Simulation summary

CaLaPdAu (F-43m, no. 216)
functional: hybrid DFT (HSE06)
theoretical E_gap: 0.00 eV